Calculated properties

r2SCAN+U shifted to the HSE06 gap predicts that Be₃Mn₄Si₃O₁₂Se [P-43n] has an onset of direct absorption at 10 per μm of 5.62 eV, a direct absorption at 589 nm of 0.00 per μm and an efficiency of an ideal solar cell 0.5 μm thick by direct absorption of 0.0 %.